{"formula": "In2Ag", "sg": "Fm-3m, No. 225", "xc": "DFT (PBEsol)", "incompressibility [GPa]": 57}
{"formula": "Ni2AuSi", "sg": "I4/mcm, No. 140", "xc": "MACE-MPA-0 (machine-learned potential)", "incompressibility [GPa]": 145}
{"formula": "TiLa2CaO6", "sg": "R3, No. 146", "xc": "r2SCAN meta-GGA", "remark": "doubtful", "incompressibility [GPa]": 129}
{"formula": "GaCd2AgSe4", "sg": "I-42m, No. 121", "xc": "DFT-LDA", "incompressibility [GPa]": 61}
{"formula": "MnSbO2I", "sg": "P2_1/m, No. 11", "xc": "HSE06 hybrid DFT", "remark": "not the ground state", "incompressibility [GPa]": 31}
{"formula": "LaAuZn2", "sg": "R3m", "xc": "DFT (PBEsol)", "incompressibility [GPa]": 76}
{"formula": "Sc3In2YO6", "sg": "C2/m, No. 12", "xc": "MACE-MPA-0 (machine-learned potential)", "incompressibility [GPa]": 97}
{"formula": "Ca4RbKCs2Sb4", "sg": "I4mm, No. 107", "xc": "PET-OMat-S (machine-learned potential)", "incompressibility [GPa]": 17}
{"formula": "MgSrK2P2", "sg": "P-4m2, No. 115", "xc": "PET-MAD-S 1.6 (machine-learned potential)", "incompressibility [GPa]": 27}
{"formula": "ordered Ta0.5Nb0.5As", "sg": "Imm2, No. 44", "xc": "DFT (PBEsol)", "incompressibility [GPa]": 184}
{"formula": "TiZr2Mg", "sg": "P4/mmm, No. 123", "xc": "EAM (force field)", "incompressibility [GPa]": 102}
{"formula": "AgBa2P", "sg": "R-3m, No. 166", "xc": "HSE06 hybrid DFT", "incompressibility [GPa]": 21}
{"formula": "MoW2Ta2", "sg": "I4mm, No. 107", "xc": "MACE-MPA-0 (machine-learned potential)", "incompressibility [GPa]": 309}
{"formula": "ordered ZnTe0.25Se0.75", "sg": "Cm, No. 8", "xc": "HSE06 hybrid DFT", "incompressibility [GPa]": 34}
{"formula": "ordered Rb2S0.5Se0.5", "sg": "P4/mmm, No. 123", "xc": "HSE03+SOC", "incompressibility [GPa]": 16}
{"formula": "Mg4S2SeTe", "sg": "Pm, No. 6", "xc": "PET-OMat-S (machine-learned potential)", "incompressibility [GPa]": 45}
{"formula": "RhPdCu6", "sg": "P4/mmm", "xc": "PET-OMat-S (machine-learned potential)", "incompressibility [GPa]": 158}
{"formula": "AlYN2", "sg": "P3m1, No. 156", "xc": "MACE-MPA-0 (machine-learned potential)", "incompressibility [GPa]": 125}
{"formula": "Ru4CrMn3", "sg": "Im-3m, No. 229", "xc": "DFT (PBEsol)", "incompressibility [GPa]": 252}
{"formula": "HgMgZnS2Se", "sg": "Pm", "xc": "MACE-MPA-0+D3(BJ) (machine-learned potential)", "incompressibility [GPa]": 57}
{"formula": "Ca3SiF2", "sg": "Cmcm", "xc": "HSE06 hybrid DFT", "incompressibility [GPa]": 46}
{"formula": "Ag2Au2CaBa", "sg": "P-3m1, No. 164", "xc": "DFT (PBEsol)", "incompressibility [GPa]": 55}
{"formula": "Al3Pd2Y", "sg": "P6/mmm, No. 191", "xc": "PET-OMat-S (machine-learned potential)", "incompressibility [GPa]": 113}
{"formula": "RbCsSe", "sg": "F-43m, No. 216", "xc": "DFT-LDA", "incompressibility [GPa]": 20}
{"formula": "ZnCd2SeTe2", "sg": "Imm2, No. 44", "xc": "Stillinger-Weber (force field)", "incompressibility [GPa]": 51}
{"formula": "Al6Cu3Sc2Hf", "sg": "C2/m, No. 12", "xc": "DFT (PBEsol)", "incompressibility [GPa]": 107}
{"formula": "TiZrNa2RbCsO6", "sg": "Amm2, No. 38", "xc": "MACE-MPA-0 (machine-learned potential)", "incompressibility [GPa]": 42}
{"formula": "Hg2CdTe2Se", "sg": "Cmc2_1, No. 36", "xc": "DFT (PBEsol)", "incompressibility [GPa]": 44}
{"formula": "AlInCd3S6", "sg": "R3m, No. 160", "xc": "rVV10", "incompressibility [GPa]": 53}
{"formula": "Ta2Hf2CN3", "sg": "Pmmm, No. 47", "xc": "DFT (PBEsol)", "incompressibility [GPa]": 305}
{"formula": "Ga2S2Te", "sg": "I4_1md, No. 109", "xc": "r2SCAN meta-GGA", "incompressibility [GPa]": 30}
{"formula": "ZnAgMgSr", "sg": "R3m, No. 160", "xc": "MACE-MPA-0 (machine-learned potential)", "incompressibility [GPa]": 28}